DFT results

ZrOBr⁻(g) → ZrBr(g) + O⁻(g) by ωB97M-V//ωB97X-D3(BJ) (remark: not checked against measurements; unsure, as CCSD(T) disagrees; spin-contaminated; a ground state's spin is unsure) -> dissociation energy at 0 K 7.89 eV
CH$_{2}$I⁻(g) → CH$_{2}$(g) + I⁻(g) by ωB97M-V//ωB97X-D3(BJ) (remark: not checked against measurements) -> dissociation energy at 0 K 0.93 eV
gas-phase dissociation GaH2(NHMe)⁻ → GaH2 + NHMe⁻ by ωB97M-V//ωB97X-D3(BJ) (remark: not checked against measurements; the ion is at best metastable) -> dissociation energy at 0 K 3.11 eV
gas-phase dissociation MoCpBr2⁻ → MoCpBr⁻ + Br by ωB97M-V//ωB97X-D3(BJ) (remark: not checked against measurements) -> dissociation energy at 0 K 4.19 eV
gas-phase dissociation GeCl3(StBu)⁺ → GeCl2(StBu) + Cl⁺ by ωB97M-V//ωB97X-D3(BJ) (remark: not checked against measurements) -> dissociation energy at 0 K 7.66 eV
dissociation of gaseous OsO$_{2}$Cl$_{2}$⁺ into OsO$_{2}$Cl and Cl⁺ by ωB97M-V//ωB97X-D3(BJ) (remark: not checked against measurements) -> dissociation energy at 0 K 5.54 eV
dissociation of gaseous GeO$_{2}$⁺ into GeO and O⁺ by ωB97M-V//ωB97X-D3(BJ) (remark: not checked against measurements) -> dissociation energy at 0 K 4.69 eV
gas-phase dissociation Ir(C5Me5)(CO)2⁻ → Ir(C5Me5)(CO)⁻ + CO by ωB97M-V//ωB97X-D3(BJ) (remark: not checked against measurements; the ion is at best metastable; a dipole-bound anion wouldn't show in this basis) -> dissociation energy at 0 K 1.38 eV
the gas-phase dissociation Ta(NEtMe)3⁺ → Ta(NEtMe)2 + NEtMe⁺ (rearranged) by ωB97M-V//ωB97X-D3(BJ) (remark: not checked against measurements) -> dissociation energy at 0 K 3.98 eV
gas-phase dissociation BCl3(thf)⁺ → BCl2(thf) + Cl⁺, thf: tetrahydrofuran by ωB97M-V//ωB97X-D3(BJ) (remark: not checked against measurements) -> dissociation energy at 0 K 8.50 eV
gas-phase dissociation InCl2(NMe2)⁺ → InCl2⁺ + NMe2 by ωB97M-V//ωB97X-D3(BJ) (remark: not checked against measurements) -> dissociation energy at 0 K 2.46 eV
SbCl$_{2}$(PH$_{3}$)⁻ + Cl dissociation channel of gas-phase SbCl$_{3}$(PH$_{3}$)⁻ (a loose complex of fragments) by ωB97M-V//ωB97X-D3(BJ) (remark: not checked against measurements) -> dissociation energy at 0 K 3.31 eV
gas-phase dissociation SeMe(NCO)⁺ → Se(NCO) + CH3⁺ by ωB97M-V//ωB97X-D3(BJ) (remark: not checked against measurements) -> dissociation energy at 0 K 3.82 eV
the gas-phase dissociation Zr(O)H2⁺ (rearranged) → Zr(O)H⁺ + H by ωB97M-V//ωB97X-D3(BJ) (remark: not checked against measurements) -> dissociation energy at 0 K 2.62 eV
fragmentation of gas-phase Se(CF$_{3}$)$_{2}$⁺ to CF$_{3}$⁺ and neutral Se(CF$_{3}$) by ωB97M-V//ωB97X-D3(BJ) (remark: not checked against measurements) -> dissociation energy at 0 K 1.51 eV
the gas-phase dissociation RuH2(CO)⁻ → RuH(CO) + H⁻ by ωB97M-V//ωB97X-D3(BJ) (remark: not checked against measurements) -> dissociation energy at 0 K 3.10 eV